We ran MACE-MPA-0 (machine-learned potential) on PtPdNi2 in R3m and found that its E_f is 0.03 eV per atom.
When beta1-divanadium hydride (+1.5% equibiaxial strain in (001)) is calculated with GGA-PBEsol, the density of electronic states g(E) within roughly 0.2 eV on either side of the Fermi level is 0.717 states/eV per atom and the ⟨vF⟩ is 3.379 10⁵ m/s.
When Ti₄CoNiCu₂ in No. 99 (+1.2% equibiaxial strain in (110)) is calculated with SevenNet-l3i5 (machine-learned potential), the mean atomic volume is 14.2 Å^3/atom.
When Ca₂Mn₂CuO₅ in No. 65 is calculated with r²SCAN, the total magnetic moment per atom is 0.00 Bohr magnetons per atom.
We ran PBE+U on CsFeZrO₄ in No. 44 and found that its E_f is -2.63 eV per atom.
We ran GGA-PBEsol on Pb₂HgSn₂Te₅ in No. 99 (P = 2 GPa) and found that its mean atomic volume is 29.1 Å^3/atom.
We ran HSE06@PBE on LuYAl2O6 in R32 and found that its calculated band-gap energy is 7.14 eV.
When GaAlN₂ in No. 31 is calculated with DFT-LDA, the calculated band-gap energy is 3.09 eV.
We ran GGA-PBEsol on CuIn₂Sn₂ in No. 15 (+0.5% equibiaxial strain in (100)) and found that its lattice constant a is 6.382 Å, its cell parameter along the b axis is 11.55 Å, its c is 6.251 Å, its density ρ is 7.652 g/cm3, its nearest-neighbor distance averaged over all atoms is 2.720 Å and its shortest bond length from Sn to its first coordination sphere is 2.701 Å.
When KCuH₃ in No. 140 (ε_[110] = -2.4%, uniaxial) is calculated with GGA-PBEsol, the lattice constant a is 5.654 Å, the c is 6.960 Å, the density ρ is 3.158 g/cm3, the shortest bond length from K to its first coordination sphere is 2.658 Å, the longest K bond length in the first coordination shell is 2.827 Å and the average Poisson strain is 1.167 %.
When NiAgSn₈ in No. 21 is calculated with SevenNet-l3i5 (machine-learned potential), the frequency of the lowest Γ-point optical mode (negative values denote imaginary frequencies) is 25.38 cm⁻¹.
We ran DFT-LDA on α-MnTe in P63/mmc (remark: not the ground state) and found that its total magnetic moment per atom is 1.95 Bohr magnetons per atom.
When B-Nb2O5 in C2/c (-1% uniaxial strain along [100]) is calculated with GGA-PBEsol, the strain energy is 0.885 meV/atom and the uniaxial tensile stress (negative in compression) is -2.260 GPa.
When YScN₂ in No. 123 is calculated with SevenNet-l3i5 (machine-learned potential), the E_f is -1.75 eV per atom.
When SnGeSb₄S₈ in No. 166 is calculated with rVV10, the mean atomic volume is 24.6 Å^3/atom.
When Sr2FeO3Cl in P4/nmm (+3% uniaxial strain along [110], other dimensions held) is calculated with GGA-PBEsol (remark: doubtful), the density of electronic states g(E) within roughly 0.4 eV on either side of the Fermi level is 0.260 states/eV per atom and the spin polarisation near the Fermi level is -54.21 %.